1. ZrAgZn (P-6m2): HSE06 (remark: doubtful: it includes the strain energy of another functional's geometry) heat of formation -0.14 eV per atom
2. BaPdSbO6 (P312): r²SCAN+rVV10 heat of formation -1.52 eV per atom